Computed values

Within r²SCAN+rVV10, CrTeSe (P3m1) is found to have an electric field gradient V_zz at Cr of -0.70 ×10²¹ V/m², an EFG asymmetry (Cr) of 0.00, an absolute value of the nuclear quadrupole coupling constant of chromium of 2.54 MHz, a highest zero-field quadrupole resonance frequency of the Cr nuclei of 1.27 MHz, an electric field gradient V_zz at Te of -21.4 ×10²¹ V/m² and an EFG asymmetry (Te) of 0.00.

Within r2SCAN meta-GGA, CaPd2Al3 (P6/mmm) is found to have an electric field gradient V_zz at Ca of 2.56 ×10²¹ V/m², an EFG asymmetry (Ca) of 0.00, an absolute value of the nuclear quadrupole coupling constant of calcium of 2.52 MHz, a highest zero-field quadrupole resonance frequency of the Ca nuclei of 0.540 MHz, an electric field gradient V_zz at Al of -2.27 ×10²¹ V/m² and an EFG asymmetry (Al) of 0.98.

Sr2Ca3Au4 (P21/c) was studied in r2SCAN meta-GGA, where its electric field gradient V_zz at Sr equals -1.64 ×10²¹ V/m², its EFG asymmetry (Sr) equals 0.82, its absolute value of the nuclear quadrupole coupling constant of strontium equals 12.1 MHz and its highest zero-field quadrupole resonance frequency of the Sr nuclei equals 1.90 MHz.

CuMg2Se3 (P63/mcm) was studied in r2SCAN meta-GGA, where its electric field gradient V_zz at Cu equals 1.99 ×10²¹ V/m², its EFG asymmetry (Cu) equals 0.00, its absolute value of the nuclear quadrupole coupling constant of copper equals 10.6 MHz, its highest zero-field quadrupole resonance frequency of the Cu nuclei equals 5.29 MHz, its electric field gradient V_zz at Mg equals -0.46 ×10²¹ V/m² and its EFG asymmetry (Mg) equals 0.00.

Within r²SCAN+rVV10, C3H18N3Na3O9S3 (R-3) is found to have an electric field gradient V_zz at Na of 0.55 ×10²¹ V/m², an EFG asymmetry (Na) of 0.76, an absolute value of the nuclear quadrupole coupling constant of sodium of 1.37 MHz, a highest zero-field quadrupole resonance frequency of the Na nuclei of 0.750 MHz, an electric field gradient V_zz at C of 3.13 ×10²¹ V/m² and an EFG asymmetry (C) of 0.21.

Within r2SCAN meta-GGA, Nb2MoCo (P4/mmm) is found to have an electric field gradient V_zz at Nb of 2.59 ×10²¹ V/m², an EFG asymmetry (Nb) of 0.16, an absolute value of the nuclear quadrupole coupling constant of niobium of 20.1 MHz, a highest zero-field quadrupole resonance frequency of the Nb nuclei of 3.34 MHz, an electric field gradient V_zz at Mo of -4.94 ×10²¹ V/m² and an EFG asymmetry (Mo) of 0.00.

C10H8Cl2Fe (C2/c) was studied in r²SCAN+rVV10, where its electric field gradient V_zz at Fe equals 12.0 ×10²¹ V/m², its EFG asymmetry (Fe) equals 0.03, its electric field gradient V_zz at Cl equals 35.4 ×10²¹ V/m², its EFG asymmetry (Cl) equals 0.04, its absolute value of the nuclear quadrupole coupling constant of chlorine equals 69.9 MHz and its highest zero-field quadrupole resonance frequency of the Cl nuclei equals 34.9 MHz.

Within r²SCAN+rVV10, LiTlTcCl6 (P-31c) is found to have an electric field gradient V_zz at Li of 0.009 ×10²¹ V/m², an EFG asymmetry (Li) of 0.05, an absolute value of the nuclear quadrupole coupling constant of lithium of 0.0089 MHz, a highest zero-field quadrupole resonance frequency of the Li nuclei of 0.0045 MHz, an electric field gradient V_zz at Tl of -6.77 ×10²¹ V/m² and an EFG asymmetry (Tl) of 0.02.

CaMg2Ni2 (I4/mmm) was studied in r2SCAN meta-GGA, where its electric field gradient V_zz at Ca equals 2.24 ×10²¹ V/m², its EFG asymmetry (Ca) equals 0.00, its absolute value of the nuclear quadrupole coupling constant of calcium equals 2.21 MHz, its highest zero-field quadrupole resonance frequency of the Ca nuclei equals 0.474 MHz, its electric field gradient V_zz at Mg equals 0.08 ×10²¹ V/m² and its EFG asymmetry (Mg) equals 0.00.

Within r²SCAN+U+rVV10, Ag2MnCl6 (R-3) is found to have an electric field gradient V_zz at Cl of 17.1 ×10²¹ V/m², an EFG asymmetry (Cl) of 0.40, an absolute value of the nuclear quadrupole coupling constant of chlorine of 33.9 MHz and a highest zero-field quadrupole resonance frequency of the Cl nuclei of 17.4 MHz.

Ni3AuAl2 (P4/mmm) was studied in r2SCAN meta-GGA, where its electric field gradient V_zz at Al equals 0.34 ×10²¹ V/m², its EFG asymmetry (Al) equals 0.00, its absolute value of the nuclear quadrupole coupling constant of aluminum equals 1.20 MHz and its highest zero-field quadrupole resonance frequency of the Al nuclei equals 0.359 MHz.

Within r2SCAN meta-GGA, SrAu2Zn2 (I4/mmm) is found to have an electric field gradient V_zz at Sr of 3.61 ×10²¹ V/m², an EFG asymmetry (Sr) of 0.00, an absolute value of the nuclear quadrupole coupling constant of strontium of 26.6 MHz, a highest zero-field quadrupole resonance frequency of the Sr nuclei of 4.44 MHz, an electric field gradient V_zz at Zn of -0.59 ×10²¹ V/m² and an EFG asymmetry (Zn) of 0.00.

Within r²SCAN+U, KSrUCl6 (P-31c) is found to have an electric field gradient V_zz at K of 0.37 ×10²¹ V/m², an EFG asymmetry (K) of 0.00, an absolute value of the nuclear quadrupole coupling constant of potassium of 0.539 MHz, a highest zero-field quadrupole resonance frequency of the K nuclei of 0.269 MHz, an electric field gradient V_zz at Sr of 2.21 ×10²¹ V/m² and an EFG asymmetry (Sr) of 0.00.

La6RuGe2 (P-62m) was studied in r2SCAN meta-GGA, where its electric field gradient V_zz at Ru equals 1.79 ×10²¹ V/m², its EFG asymmetry (Ru) equals 0.00, its absolute value of the nuclear quadrupole coupling constant of ruthenium equals 19.9 MHz, its highest zero-field quadrupole resonance frequency of the Ru nuclei equals 5.97 MHz, its electric field gradient V_zz at Ge equals -0.65 ×10²¹ V/m² and its EFG asymmetry (Ge) equals 0.00.

Ta5Ge3B (P63/mcm) was studied in r2SCAN meta-GGA, where its electric field gradient V_zz at Ge equals 9.00 ×10²¹ V/m², its EFG asymmetry (Ge) equals 0.77, its absolute value of the nuclear quadrupole coupling constant of germanium equals 42.7 MHz, its highest zero-field quadrupole resonance frequency of the Ge nuclei equals 6.75 MHz, its electric field gradient V_zz at B equals 0.67 ×10²¹ V/m² and its EFG asymmetry (B) equals 0.00.

Within r2SCAN meta-GGA, TbAl2Ge2 (P-3m1) is found to have an electric field gradient V_zz at Al of -0.30 ×10²¹ V/m², an EFG asymmetry (Al) of 0.00, an absolute value of the nuclear quadrupole coupling constant of aluminum of 1.06 MHz, a highest zero-field quadrupole resonance frequency of the Al nuclei of 0.318 MHz, an electric field gradient V_zz at Ge of -1.84 ×10²¹ V/m² and an EFG asymmetry (Ge) of 0.00.

Within r2SCAN meta-GGA, Fe8Sn2B3 (Pmmn) is found to have an electric field gradient V_zz at Sn of 11.9 ×10²¹ V/m² and an EFG asymmetry (Sn) of 0.85.

La3(SeO3)4F (P63mc) was studied in r2SCAN meta-GGA, where its electric field gradient V_zz at La equals -5.43 ×10²¹ V/m², its EFG asymmetry (La) equals 0.37, its absolute value of the nuclear quadrupole coupling constant of lanthanum equals 27.1 MHz, its highest zero-field quadrupole resonance frequency of the La nuclei equals 5.72 MHz, its electric field gradient V_zz at F equals -2.00 ×10²¹ V/m² and its EFG asymmetry (F) equals 0.00.

Within r2SCAN meta-GGA, Ca3AgIn2 (Cmmm) is found to have an electric field gradient V_zz at Ag of 2.13 ×10²¹ V/m², an EFG asymmetry (Ag) of 0.87, an electric field gradient V_zz at In of -1.53 ×10²¹ V/m², an EFG asymmetry (In) of 0.18, an absolute value of the nuclear quadrupole coupling constant of indium of 28.5 MHz and a highest zero-field quadrupole resonance frequency of the In nuclei of 4.73 MHz.

CaFeCuC (P4/nmm) was studied in r2SCAN meta-GGA, where its electric field gradient V_zz at Ca equals -4.15 ×10²¹ V/m², its EFG asymmetry (Ca) equals 0.00, its absolute value of the nuclear quadrupole coupling constant of calcium equals 4.09 MHz, its highest zero-field quadrupole resonance frequency of the Ca nuclei equals 0.877 MHz, its electric field gradient V_zz at Fe equals 5.76 ×10²¹ V/m² and its EFG asymmetry (Fe) equals 0.00.

Within r2SCAN meta-GGA, Ti8Ge2Sb (C2/m) is found to have an electric field gradient V_zz at Ge of 4.98 ×10²¹ V/m², an EFG asymmetry (Ge) of 0.38, an absolute value of the nuclear quadrupole coupling constant of germanium of 23.6 MHz, a highest zero-field quadrupole resonance frequency of the Ge nuclei of 3.89 MHz, an electric field gradient V_zz at Sb of -7.21 ×10²¹ V/m² and an EFG asymmetry (Sb) of 0.26.

Ca3Ni7Zn2 (R-3m) was studied in r2SCAN meta-GGA, where its electric field gradient V_zz at Zn equals -7.49 ×10²¹ V/m², its EFG asymmetry (Zn) equals 0.00, its absolute value of the nuclear quadrupole coupling constant of zinc equals 22.1 MHz and its highest zero-field quadrupole resonance frequency of the Zn nuclei equals 6.63 MHz.

Within r2SCAN meta-GGA, CuPdAsO6 (P-31c) is found to have an electric field gradient V_zz at Cu of 0.97 ×10²¹ V/m², an EFG asymmetry (Cu) of 0.00, an absolute value of the nuclear quadrupole coupling constant of copper of 5.14 MHz, a highest zero-field quadrupole resonance frequency of the Cu nuclei of 2.57 MHz, an electric field gradient V_zz at As of 2.21 ×10²¹ V/m² and an EFG asymmetry (As) of 0.00.

Na3Ag5F8 (R-3m) was studied in r2SCAN meta-GGA, where its electric field gradient V_zz at Na equals -0.27 ×10²¹ V/m², its EFG asymmetry (Na) equals 0.34, its absolute value of the nuclear quadrupole coupling constant of sodium equals 0.672 MHz and its highest zero-field quadrupole resonance frequency of the Na nuclei equals 0.342 MHz.